Calculated properties

1. the reaction HCOOH* → HCOO* + H* on Ir(211): r2SCAN+rVV10//rev-vdW-DF2 (remark: the same calculation in rev-vdW-DF2 missed its lab check) reaction barrier measured from the adsorbed reactant 0.28 eV, transition-state energy relative to the gas-phase reactant -1.07 eV
2. surface decomposition of SiFI₂* to SiFI* + I* on the Si termination of TaSi₂(101̄2): rev-vdW-DF2 (remark: this method missed its lab check) reaction barrier measured from the adsorbed reactant 0.12 eV
3. dissociation of adsorbed AlHI into adsorbed AlI and H on the Al/Ni-terminated NiAl(110) surface: rev-vdW-DF2 (remark: this method missed its lab check) reaction barrier measured from the adsorbed reactant 0.06 eV
4. CH₃NC(CH)O(ads) → CH₃NC(C)O(ads) + H(ads) on the Ru(101̄1) surface: rev-vdW-DF2 (remark: this method missed its lab check) reaction barrier measured from the adsorbed reactant 0.52 eV
5. dissociation of adsorbed CH₂C into adsorbed CHC and H on the Co/Si-terminated CoSi₂(110) surface: optB88-vdW//rev-vdW-DF2 (remark: the same calculation in rev-vdW-DF2 missed its lab check) reaction barrier measured from the adsorbed reactant 1.36 eV
6. the reaction CH3CH2C* → CH3CHC* + H* on N-terminated ε-TaN(10-11): optB88-vdW//rev-vdW-DF2 (remark: the same calculation in rev-vdW-DF2 missed its lab check; the barrier may be too low, as DFT didn't follow the whole path) reaction barrier measured from the adsorbed reactant 0.55 eV
7. decomposition of adsorbed (CH₃)₃CNH₂ to adsorbed CH₃C(CH₃)CH₃ and NH₂ over the Mo/N-terminated (001) surface of β-Mo₂N: RPBE//rev-vdW-DF2 reaction barrier measured from the adsorbed reactant 1.45 eV, transition-state energy relative to the gas-phase reactant 0.99 eV
8. splitting of chemisorbed SiH₂Br₂ into adsorbed SiHBr₂ and a hydrogen adatom on Si-terminated MoSi₂(112) with the tetragonal structure: r2SCAN+rVV10//rev-vdW-DF2 (remark: the same calculation in rev-vdW-DF2 missed its lab check) reaction barrier measured from the adsorbed reactant 0.41 eV, transition-state energy relative to the gas-phase reactant -0.07 eV
9. reaction Al(EtCp)Cl* → Al(EtCp)* + Cl* on Al/Co-terminated CoAl(110): RPBE//rev-vdW-DF2 (remark: the barrier may be too low, as DFT didn't follow the whole path) reaction barrier measured from the adsorbed reactant 1.20 eV
10. CH₃CHCHCH₂(ads) → CH₂CHCHCH₂(ads) + H(ads) on the Rh(211) surface: r2SCAN+rVV10//rev-vdW-DF2 (remark: the same calculation in rev-vdW-DF2 missed its lab check; the slab's lower magnetic state isn't used) reaction barrier measured from the adsorbed reactant 0.19 eV
11. the reaction CH3CHCH2* → CH3CCH2* + H* on Mo(110): optB88-vdW//rev-vdW-DF2 (remark: the same calculation in rev-vdW-DF2 missed its lab check) reaction barrier measured from the adsorbed reactant 0.47 eV, transition-state energy relative to the gas-phase reactant -1.16 eV
12. elementary step SiH₂CH₃* → CH₃* + SiH₂* on CoSi(100) with mixed Co/Si termination: optB88-vdW//rev-vdW-DF2 (remark: the same calculation in rev-vdW-DF2 missed its lab check) reaction barrier measured from the adsorbed reactant 0.93 eV
13. the reaction AlF3* → AlF2* + F* on Al/Rh-terminated RhAl(110): r2SCAN+rVV10//rev-vdW-DF2 (remark: the same calculation in rev-vdW-DF2 missed its lab check) reaction barrier measured from the adsorbed reactant 0.72 eV, transition-state energy relative to the gas-phase reactant -1.57 eV
14. decomposition of adsorbed SiClCH₃ to adsorbed CH₃ and adsorbed SiCl on the Co(0001) surface: optB88-vdW//rev-vdW-DF2 (remark: the same calculation in rev-vdW-DF2 missed its lab check) reaction barrier measured from the adsorbed reactant 0.88 eV
15. the reaction Al(CH3)ClF* → AlClF* + CH3* on Al-terminated γ-TiAl(110): RPBE//rev-vdW-DF2 reaction barrier measured from the adsorbed reactant 0.61 eV, transition-state energy relative to the gas-phase reactant -0.51 eV
16. the reaction OH* → H* + O* on Ni/Si-terminated NiSi(010) (axes b < a < c): optB88-vdW//rev-vdW-DF2 (remark: the same calculation in rev-vdW-DF2 missed its lab check) reaction barrier measured from the adsorbed reactant 1.04 eV